| Crystal | Symmetry | Functional | Result |
|---|---|---|---|
| cubic Fr2ErAgBr6 | Fm-3m | r²SCAN+rVV10 | E(VB) − E(VB−1) 0.00 eV |
| SrVSeO6 | P-31c | r2SCAN meta-GGA | mean Bader effective charge Q_B of Sr 1.72 e; mean Bader effective charge Q_B of V 2.20 e; mean Bader effective charge Q_B of Se 2.85 e; mean Bader effective charge Q_B of O -1.13 e |